First-principles data

rhombohedral Ni₃C
functional: PBEsol
remark: without LO-TO splitting
highest zone-center phonon frequency: 705 cm-1

Nb2VRh (P4/mmm)
functional: rSCAN
remark: doubtful: it includes the strain energy of another functional's geometry
formation energy: -0.24 eV/atom

Zr2TiN (P63/mmc)
functional: r2SCAN+D3(BJ)-ATM
density of states within about 0.2 eV of the Fermi level: 0.761 states/eV per atom

HfRuIrAl (F-43m), +2% uniaxial strain along [111]
functional: r2SCAN
lattice constant a: 6.262 Å
density: 13.50 g/cm³
mean distance to the nearest neighbour: 2.694 Å
shortest distance from Al to its first shell of neighbours: 2.693 Å
longest distance from Al to its first shell of neighbours: 2.767 Å
mean transverse strain: -0.524 %

MgCd₄S₂Se₃ (No. 160)
functional: PET-MAD-S 1.6+D3(BJ) (machine-learned potential)
formation energy: -0.94 eV/atom

Ga₄BAs₅ (No. 82)
functional: HISS
calculated smallest direct gap: 2.443 eV
hole mass (harmonic mean over directions): 0.181 m_e

InGaTe3 (Cmc21), +4.5% uniaxial strain along [100], other dimensions held
functional: rVV10
lowest optical phonon at the zone centre (negative if imaginary): 18.31 cm⁻¹

Cd3Sn2ZnO6 (C2)
functional: r2SCAN
mean electron effective mass: 1.09 m_e

MgZn₄S₄Se (No. 160)
functional: SCAN
remark: doubtful: it includes the strain energy of another functional's geometry
formation energy: -1.02 eV/atom

Sc₃RhAl₃Si₂ (scandium rhodium aluminum silicide) (No. 189)
functional: vdW-DF2
density of states within about 0.2 eV of the Fermi level: 0.361 states/eV per atom

In₂Ga₂PSbAs₂ (No. 6)
functional: r2SCAN
remark: without LO-TO splitting
highest zone-center phonon frequency: 315 cm-1

SrBi2O4 (R-3m)
functional: r2SCAN+rVV10
calculated band gap: 2.56 eV

intermetallic CoIn₂ (No. 140)
functional: r2SCAN
remark: doubtful
formation energy: 0.05 eV/atom

FrPb2F5 (I4/mmm)
functional: r2SCAN
mean electron effective mass: 0.42 m_e

Zr4TiHfN6 (P3m1)
functional: SevenNet-0 (machine-learned potential)
volume: 11.7 Å³/atom

YZnPO (R-3m), +4.5% shear strain between [1-100] and [11-20]
functional: HSE06
calculated smallest direct gap: 1.933 eV
energy relative to the unstrained cell: 6.473 meV/atom
shear stress: 2.791 GPa

intermetallic Lu₃ScIn₄ (No. 139)
functional: PET-MAD-S 1.6 (machine-learned potential)
volume: 24.1 Å³/atom

Zn₄S₂SeTe (No. 8)
functional: PET-OMAD-S (machine-learned potential)
bulk modulus: 63 GPa

Au₂SbTe (No. 38)
functional: PBEsol
volume: 23.5 Å³/atom

intermetallic MgZr₂Al (No. 123)
functional: LDA
elastic constant C13: 56.57 GPa
elastic constant C33: 135.8 GPa
elastic constant C44: 67.67 GPa
Poisson's ratio (Hill average): 0.281
longitudinal speed of sound in a polycrystal: 5.442 km/s
transverse speed of sound in a polycrystal: 3.002 km/s

CsCl-type RhAl
functional: LDA+SOC
density of states within about 0.2 eV of the Fermi level: 0.293 states/eV per atom
mean Fermi velocity: 4.909 10⁵ m/s

RbKAgSb (Ama2)
functional: rev-vdW-DF2
formation energy: -0.40 eV/atom

GeSn₄C (No. 8), at 3 gigapascals
functional: r2SCAN
remark: without LO-TO splitting
highest zone-center phonon frequency: 623 cm-1

TaIr (Pnma)
functional: PBEsol
formation energy: -0.55 eV/atom

B₂CSe (No. 122)
functional: PET-OMat-S (machine-learned potential)
remark: without LO-TO splitting
highest zone-center phonon frequency: 941 cm-1

CuCd₂As₂O₈ (No. 2)
functional: HSE06
calculated band gap: 3.59 eV

CuHg₂AlS₄ (copper mercury aluminum sulfide) (No. 82)
functional: r2SCAN
lowest optical phonon at the zone centre (negative if imaginary): 36.41 cm⁻¹

BaSiP2O8 (C2/m), at 6 GPa
functional: PBEsol
calculated band gap: 5.83 eV

In4GaP2Sb3 (R3m)
functional: N12
remark: without LO-TO splitting
highest zone-center phonon frequency: 313 cm-1

intermetallic TaMoW₆ (No. 123)
functional: LAK
calculated band gap: 0.00 eV

Mo (No. 166)
functional: PBEsol+DMFT
largest lasting moment of a d shell in the paramagnet: 0.120 μB
largest instantaneous moment of a d shell: 1.780 μB
mass enhancement of the quasiparticles: 1.133

Ga₂SeTe₂ (No. 44), ε_biax = +3% in the (001) plane
functional: PBEsol
lowest optical phonon at the zone centre (negative if imaginary): 43.86 cm⁻¹